First-principles data

LAK on r2SCAN geometries predicts that an O atom (bonded to 2 In, 1 Ga and 1 Zn; 2.96 Å from the defect) at interstitial H (charge -1; as H on metal; nearest metals Zn at 1.7 Å, Zn at 1.8 Å, Zn at 2.9 Å, In at 3.0 Å and Ga at 3.6 Å) in low-density amorphous InGaZnO4 (5.24 g/cm³) (remark: such values missed their lab check; a learned potential made the glass; usually not the lowest form at this charge; includes a lasting rearrangement of the glass; the sign means little, as η is near 1) has a quadrupole coupling C_Q of ¹⁷O of -2.07 MHz.